Simulation summary

In₄AlAs₅ in I-4, No. 82
functional: PBEsol
bulk modulus: 58 GPa

Cd₂Hg₂STe₃ in R3m, No. 160
functional: LDA
remark: doubtful: it includes the strain energy of another functional's geometry
formation energy: -0.2 eV per atom

Zr₂TaC₂N(11-20) slab in P3m1, No. 156, slab thickness = 9.7 Å
functional: SevenNet-0 (machine-learned potential)
surface energy: 2.4 J/m²

CuCdZn₂O₄ in P3m1, No. 156, O-site F (FO) (next to 3 Cd and 1 Cu), 25% F doping
functional: r²SCAN
lattice constant a: 3.269 Å
lattice constant c: 11.44 Å
mean distance from the doped site to its 4 nearest neighbours: 2.299 Å
change in volume per atom: 3.503 %

Y₅Hf₃N₈ in R-3m, No. 166, neutral Hf interstitial (Hfᵢ), vs. pure elements, 32 atoms/cell
functional: WC
remark: doubtful: it includes the strain energy of another functional's geometry
formation energy: 10.9 eV

RbK₂NbO₄(1 0 0) slab in I-42m, No. 121, slab thickness = 14.8 Å
functional: PBEsol
ionization potential: 5.1 eV

K₂AuAsS₄ in P2₁/m, No. 11, neutral K vacancy (VK) (11-fold site), supercell size: 32 atoms
functional: HSE06
theoretical widest gap near the Fermi level: 1.782 eV
theoretical gap between filled and empty levels: 0.000 eV

Mn₂CoPtNi₂Al₂ in P-4m2, No. 115, neutral Co vacancy (VCo), vs. pure elements, 32 atoms/cell
functional: r²SCAN
remark: doubtful: it includes the strain energy of another functional's geometry
formation energy: 1.1 eV

YPdSn in P-62m, No. 189
functional: mBEEF
density of states within about 0.4 eV of the Fermi level: 0.389 states/eV per atom

SrAgO₂ in P4/mmm, No. 123, O-site N (NO), 1-in-16 replacement
functional: PBEsol
substitution energy: 4.4 eV

V₄Co₄Ni in I4/mmm, No. 139
functional: PBEsol
volume: 11 Å³ per atom

NiCu in I4₁/amd, No. 141
functional: EAM (force field)
volume: 12 Å³ per atom